We ran DFT (r2SCAN) on the (001) face of SrHfAs2O8 (C2/m, no. 12) (terminated by half a plane of Sr, with O beneath, from the bulk band edges) and found that its VBM depth below vacuum is 5.34 eV. We ran hybrid DFT (HSE06) on the (100) surface of Sr3AlO4F (I4/mcm) (ending in Sr over 2 O, from the bulk band edges) (remark: The ionisation energy lies outside the usual range, so it may be wrong; The electron affinity lies outside the usual range, so it may be wrong) and found that its electron affinity (EA) is -3.96 eV. When the Ta–Ba complex (Ta_{Hf}–Ba_{Hf}) in m-HfO2 is calculated with DFT (r2SCAN), the binding energy for (Ba_{Hf}-Ta_{Hf})^-1 from Ba_{Hf}^-2 + Ta_{Hf}^+1 (energy released on pairing) is 0.62 eV, the binding energy for (Ba_{Hf}-Ta_{Hf})^-2 from Ba_{Hf}^-2 + Ta_{Hf}^0 (energy released on pairing) is 0.26 eV and the binding energy for (Ba_{Hf}-Ta_{Hf})^-3 from Ba_{Hf}^-2 + Ta_{Hf}^-1 (energy released on pairing) is -0.14 eV. When the (010) surface of Pt2B (Pnnm) (ending in Pt over B) is calculated with DFT (r2SCAN), the displacement of surface platinum atoms away from the middle of the slab is -0.13 Å. We ran r²SCAN+rVV10 with HSE06 band edges on a Se vacancy defect in Ga4CdSb4Se (R3m, no. 160) (at the chemical potential limit most favorable to the defect) and found that its defect formation energy with E_F halfway between the VBM and CBM is 1.46 eV. We ran r²SCAN with HSE06 band edges on Ca5Ga2As6 (Pbam) and found that its p-type pinning level above the valence band edge is -0.77 eV and its n-type Fermi-level limit below the conduction band edge is -0.34 eV. When C1b NiMnSb is calculated with DFT (r2SCAN), the net spin moment is 1.35 Bohr magnetons per atom. In experiments on it, the saturation moment per atom is 1.31 μB (cubic, low temperature). When a neutral S vacancy defect in orpiment (As2S3) (Wyckoff position 4e at (0.39, 0.62, 0.9), S-rich limit) is calculated with r²SCAN+rVV10, the energy of formation is 0.94 eV. When a Cr-on-Sn substitution in SnZnCuAgTe4 (I-4, no. 82) is calculated with r²SCAN+rVV10 with HSE06 band edges, the acceptor ionization energy (0/-1) is 0.42 eV and the (0/-1) CTL below the CBM is 0.02 eV. When a self-trapped hole (STH) in ordered Mg0.5Cd0.5Te0.5Se0.5 (R3m, no. 160) is calculated with r²SCAN+rVV10 (remark: no self-trapped carrier was found), the E_ST is 0.00 eV. When a disordered solid solution of Ca0.625Sr0.375V4O9 (P4/n, no. 85) is calculated with r²SCAN+U, the heat of mixing is 1.7 meV per atom, the alloy interaction parameter is 0.103 eV per shared site, the total spin moment per atom is 0.00 Bohr magnetons per atom, the mass density is 3.81 g/cm^3 and the excess volume relative to Vegard's law is -0.6 %. We ran r²SCAN+U on the (11-1) surface of thortveitite-type Mn2P2O7 (C2/m) (ending in half a plane of O over half a plane of O and P, from the bulk band edges) and found that its electron affinity (EA) is 3.41 eV. We ran hybrid DFT (HSE06) on the (100) face of Ga2Te5 (I4/m, no. 87) (Te-terminated, with Te and Ga2Te beneath, from the bulk band edges) and found that its electron affinity (EA) is 4.40 eV. When the (100) face of half-Heusler PtMgSb (F-43m, no. 216) (terminated by half a plane of Pt, with MgSb beneath) is calculated with DFT (r2SCAN), the work function is 4.49 eV. We ran DFT (r2SCAN) on TaTi5C5 (C2/m, no. 12) and found that its ΔH_f is -0.94 eV per atom. We ran hybrid DFT (HSE06) on the (20-1) face of Na2CN2 (C2/m, no. 12) (N-terminated, with Na beneath, from the bulk band edges) and found that its electron affinity (EA) is 0.57 eV. We ran r²SCAN+rVV10 on a neutral S vacancy defect in ZrP2S7 (Fddd, no. 70) (32h site at (0.09, 0.34, 0.73), S-rich conditions) and found that its defect formation energy without geometry optimisation is 1.64 eV and its variation of the total magnetic moment is 0.0 μ_B. We ran DFT (r2SCAN) on the (101) face of Ruddlesden-Popper Cu2K3F7 (terminated by half a plane of K, with F, K and F beneath) and found that its isotropic surface stress f (tensile positive) is 0.5 N/m. When the (010) face of alpha-SrCN2 (SrCN2-terminated, with SrCN2 beneath) is calculated with DFT (r2SCAN), the displacement of surface strontium atoms away from the middle of the slab is -0.18 Å, the displacement of surface carbon atoms away from the middle of the slab is -0.11 Å and the displacement of surface nitrogen atoms away from the middle of the slab is -0.12 Å. When the (11-2) face of W2GdKO8 (C2/c, no. 15) (terminated by 2 O, with O beneath, from the bulk band edges) is calculated with hybrid DFT (HSE06), the VBM depth below vacuum is 8.26 eV. When the (100) face of C10H20CaN2O8S2 (P-1, no. 2) (O-terminated, with H (out of OH), half a plane of H, S, C, H, O (out of OH), 2 H, O, C and H beneath, from the bulk band edges) is calculated with r²SCAN+rVV10, the electron affinity (EA) is 2.54 eV. We ran r²SCAN+rVV10 on a learned potential's paths on Te vacancy hopping in RhPt5Te12 (C2/m, no. 12) (path: the easiest that leads in all three directions) and found that its 3D migration barrier is 2.71 eV. When the (110) face of Pt4BaAs6 (C2/c, no. 15) (terminated by half a plane of Pt, with Pt beneath) is calculated with DFT (r2SCAN), the isotropic surface stress f (tensile positive) is 1.0 N/m. When a N-on-Se substitution in In2TeSe2 (I4_1md, no. 109) is calculated with hybrid DFT (HSE06), the acceptor ionization energy (0/-1) is 0.92 eV and the (0/-1) CTL below the CBM is 1.28 eV.